Task: estimate the DFT (PBEsol) result for Cu<sub>2</sub>ScYO<sub>4</sub> (P-3m1).
Answer: conduction-band effective mass 0.87 m0

Task: estimate the HISS result for Ag<sub>2</sub>LaSi<sub>2</sub> (I4/mmm).
Answer: electronic DOS in a window of about ±0.2 eV centered on the Fermi energy 0.191 states/eV per atom

Task: estimate the MS-B86bl result for MoTiGeC<sub>3</sub> (P3m1).
Answer: cell volume per atom 12.8 Å3/atom

Q: What does PBEsol+DMFT give for AlIr<sub>2</sub>Mn (Fm-3m) (at the lattice parameters of MnCo<sub>2</sub>Al)?
A: The maximum PM-phase persistent d-shell moment is 3.300 Bohr magnetons and the largest equal-time local magnetic moment of any d shell is 3.503 Bohr magnetons.

Q: What does SevenNet-0 (machine-learned potential) give for MgCN2 (R-3m) (+2.25% biaxial strain in the (0001) plane, other dimensions held)?
A: The E(ε) − E(0) is 5.342 meV atom⁻¹ and the average in-plane stress (σ<sub>xx</sub> + σ<sub>yy</sub>)/2 (tensile > 0) is 3.256 GPa.

Task: estimate the r2SCAN meta-GGA result for copper(I) tetracyanoborate (P-43m) ((111) plane strained biaxially by +1.2%).
Answer: calculated E<sub>g</sub> 3.41 eV

Q: What does DD-r2SCANH give for AuCs<sub>5</sub>O<sub>2</sub>Se (P4/mmm) (at the lattice parameters of Cs<sub>5</sub>AuO<sub>2</sub>Te)?
A: The calculated E<sub>g</sub> is 3.47 eV.

Task: estimate the r2SCAN meta-GGA result for ThTlInF6 (P-6) (-1.5% biaxial strain in the (0001) plane).
Answer: frequency of the lowest Γ-point optical mode (negative values denote imaginary frequencies) 14.38 cm⁻¹, direction-averaged optical dielectric constant 3.384 and n<sub>avg</sub> (long-wavelength limit, mean over directions) 1.839